Simulation summary

Within r²SCAN+rVV10, BiCdCsI6 in P312 is found to have a ⟨q_Bader⟩(Cs) of 0.84 e, a ⟨q_Bader⟩(Bi) of 1.22 e, a ⟨q_Bader⟩(Cd) of 0.92 e and a ⟨q_Bader⟩(I) of -0.50 e.